Calculated properties

Q: What does PBEsol on HSE06 geometries give for Os on Ga's site in wurtzite GaN (P63mc) (charge 0, spin 1/2, about Cs symmetry, nucleus: Ga with 4 N at 1.94 to 1.97 Å, 3.32 Å from the atom with the most spin, mean of 2 alike) (remark: the isotropic part lacks core polarization)?
A: The gallium-69 contact hyperfine constant is 41.7 MHz and the dipolar hyperfine coupling T(⁶⁹Ga) (A∥ = A_iso + 2T) is 1.42 MHz.